Si1 Sn1 in F-43m, #216 by derived from G0W0@r²SCAN → calculated band gap by G0W0 1.16 eV
As1 Ga1 In2 Se3 in P3m1, #156 by HSE06+D3 → calculated least direct gap 1.47 eV, density 5.80 g/cm³
CsCuTeO3 in P21/m, temperature: 300 by Boltzmann equation in PBEsol → mean lattice thermal conductivity at 300 K by the Boltzmann equation in PBEsol 0.56 W/(m K)
Cd1 Cs1 Se3 Y1 in Cmcm, #63, gap: HSE06, wavelength: 589, thickness: 500 by an independent-particle absorption spectrum with spin-orbit coupling (r²SCAN, with HSE06's shift) → calculated height of the onset of absorption above the band gap with spin-orbit coupling 0.10 eV, refractive index at 589 nm with spin-orbit coupling 2.42, birefringence at 589 nm with spin-orbit coupling 0.168
Cr1 Na1 Se2 in R-3m, #166 by r2SCAN → density-of-states mass of the electrons 1.15 mₑ, electron mass in the lightest direction 0.46 mₑ, electron mass in the heaviest direction 0.72 mₑ, electrons' distance to the next band at their edge 1.12 eV, density-of-states mass of the holes 2.46 mₑ, hole mass in the lightest direction 1.55 mₑ
Bi1 H1 Mg1 Tl1 in P4/nmm, #129 by anisotropic Eliashberg theory in PBEsol → superconducting temperature by anisotropic Eliashberg theory 3.2 K
Ba1 S1 Se1 in Cc, #9 by r²SCAN+rVV10 → density 4.41 g/cm³, energy above competing phases 33 meV/atom, cohesive energy 4.31 eV/atom
In1 Sn1 Te2 in I41/amd, #141 by r2SCAN → volume 31.2 Å³/atom
Bi2 Pt1 Se3 Te2 in P-3m1, #164 by r²SCAN+D4 → density 8.13 g/cm³, energy above competing phases 13 meV/atom, states at Fermi level 0.00 per eV per atom
LaCoGeSi2 in I4mm by r2SCAN → phonon-limited resistivity at 300 K along the best direction in r2SCAN 32.42 μΩ cm, ratio of the highest to the lowest resistivity by direction in r2SCAN 1.21, phonon-limited resistivity at 77 K by Ziman's formula in r2SCAN 4.24 μΩ cm, rise of the phonon-limited resistivity with temperature at 300 K in r2SCAN 0.381 % per K, Drude lifetime of the electrons at 300 K 11.9 fs, plasma energy in r2SCAN 3.45 eV
Au5 Mg1 Pr2 Zn2 in R-3m, #166 by r2SCAN (remark: 4f levels left out) → calculated band gap 0.00 eV
Y4BCF in R-3m by PBEsol → volume 19.2 Å³/atom
delafossite CuInO2 in R-3m by DD-r²SCANH with spin-orbit coupling → excess of the least direct gap over the band gap by DD-r2SCANH 0.93 eV
Cu4 Dy4 K2 S9 in C2/m, #12 by HSE06 (remark: 4f levels left out) → calculated band gap 1.78 eV
Co3Te4 in C2/m by r²SCAN+rVV10 → density 7.90 g/cm³, energy above competing phases 125 meV/atom, cohesive energy 3.61 eV/atom, states at Fermi level 0.32 per eV per atom
As1 Cu1 Mg1 in P4/nmm, #129 by HSE06 → calculated band gap 0.21 eV